First-principles data

Compound	Symmetry	System	Functional	Remark	Result
Pt1 S2 Se2 Sn1	-	two-dimensional structure, uniaxially strained in-plane by +2%, normal to a shortest lattice vector	LDA	doubtful	electron affinity 4.83 eV
cubic perovskite CsCdF3	Pm-3m	-2.4% biaxial strain in the (001) plane	LDA	doubtful	directionally averaged hole effective mass (harmonic mean) 0.858 m_e
Hf1 O6 Pb2 Zr1	P4mm, tetragonal	-1.6% equibiaxial strain in (110)	PBEsol	-	strain-induced change in total energy 7.408 meV per atom; mean biaxial stress (tension positive) -5.144 GPa
Ga1 N3 Y2	P3m1, trigonal	-	MACE-MPA-0 (machine-learned potential)	-	bulk modulus B 105 GPa